Computed values

amorphous indium tin gallium oxide (In0.47Sn0.31Ga0.22O1.655) was studied in r2SCAN with HSE06's shift (remark: a learned potential made the glass), where its refractive index at 633 nm equals 2.081.